Calculated properties

DFT-r2SCAN gives the W-Pd-Pt compound WPdPt (Cmcm, orthorhombic) (+1.2% biaxial strain parallel to (100)) (remark: without LO-TO splitting) an ω_max(Γ) of 221 1/cm. DFT-HSE06 predicts that yttrium indium scandium nitride (YIn2ScN4) (Pm, monoclinic) (at the lattice parameters of YIn2GaN4) (remark: without LO-TO splitting) has an ω_max(Γ) of 674 1/cm.